DFT results

Task: estimate the GGA-PBEsol result for YScAl2O6 in Imm2, orthorhombic (remark: doubtful: the cell and its end members may not have kept one structure).
Answer: ΔE_mix vs. Imma YAlO3 and Imma ScAlO3 8.619 meV atom⁻¹